First-principles data

amorphous InGaZnO4, Zn atom (bonded to 4 O; 2.69 Å from the defect) at interstitial H (charge +1; as a hydroxyl; nearest metals Ga at 2.3 Å, In at 2.6 Å, Ga at 2.6 Å, Zn at 2.7 Å and Ga at 2.9 Å) / LAK on r2SCAN geometries (remark: such values missed their lab check; a learned potential made the glass; the sign means little, as η is near 1) / zinc-67 quadrupolar coupling C_Q: 21.3 MHz
gas-phase dissociative ionization e⁻ + AsH(OMe) → AsH⁺ + OCH3 + 2 e⁻ / B2GP-PLYP-D3(BJ)//ωB97X-D3(BJ) (remark: not checked against measurements) / thermochemical threshold at 0 K: 12.29 eV
amorphous MoO₃ with an OH density of 4.1 nm⁻², as a model of native Mo oxide, reaction HfCpCl3 → Hf(C5H5)Cl2* + Cl* (HfCpCl3 = trichloro(cyclopentadienyl)hafnium), 1.46 nm² supercell / ωB97M-V//r2SCAN+rVV10 (remark: not checked against measurements; one patch of a glass that a learned potential made) / adsorbed-product state energy with respect to the isolated reactants: -0.90 eV
SiOCH model surface of methylated a-SiO₂ (2.8 Si-CH₃/nm², 1.4 OH/nm²), reaction O-H* + Ru(tmm)(CO)3 → O-Ru(CO)3(tmm·H)* (Ru(tmm)(CO)3 = tricarbonyl(trimethylenemethane)ruthenium) at a full inhibitor layer of (dimethylamino)trimethylsilane (bound by SiMe3(NMe2) + H* → SiC3H9* + C2H7N; 0.7 per nm²), in-plane cell area 1.45 nm², pressure of the gas 10 Pa / transition-state theory on optB88-vdW//r2SCAN+rVV10 (remark: not checked against measurements; one patch of a glass that a learned potential made; the product can fall back, so it assumes a further step that takes 1 s; the slab may have a lower form; with estimated vibrations) / common logarithm of the net per-site reaction rate in s⁻¹ at 150 °C, competition from other reactions ignored: -16.3 / common logarithm of the net per-site reaction rate in s⁻¹ at 250 °C, competition from other reactions ignored: -15.9 / common logarithm of the net per-site reaction rate in s⁻¹ at 350 °C, competition from other reactions ignored: -15.6
pseudomorphic Hf on single-layer WS₂, overlayer coverage Θ = 1 monolayer / r2SCAN+rVV10 / Φ: 4.40 eV / minimum interatomic distance between the first monolayer and substrate S: 2.50 Å / Bader partial charge per atom in the first layer: 0.74 e / surface-layer spin moment per atom, magnitude, from Hirshfeld analysis: 0.62 μ_B / d-band center of the top layer relative to the Fermi level: 1.45 eV
bare TiN(100), ordered monolayer of the phosphonic acid C12H27O3P (R-PO(OH)2 → RPO3H* + ½ H2, R = dodecyl) / optB88-vdW on rev-vdW-DF2 geometries (remark: not checked against measurements; a small difference, which magnifies errors) / ΔE per added molecule (3.20 → 3.74 molecules/nm², ΔE < 0 favorable): -4.7 eV / ΔE per added molecule (3.74 → 4.48 molecules/nm², ΔE < 0 favorable): -5.2 eV
Al3 Pd2 (#164), D513 structure, in tension along [0001], other stresses relaxed / DFT-r2SCAN / minimum eigenvalue of the acoustic tensor at 15% tensile strain: 14.8 GPa
gas-phase reaction Ir(CH2CHCH2)(CO)3 → Ir(CH2CHCH2)(CO)2 + CO / a collision-limit estimate on PBE0-D3(BJ) with Lindemann falloff (remark: not checked against measurements) / upper-limit log10 k (k in s⁻¹) at 300 °C with 100 Pa of N₂ as bath gas: 6.3